DFT results

Ca2UP2O10 (C2/m) by PBEsol+U → mean atomic volume 12.8 Å³/atom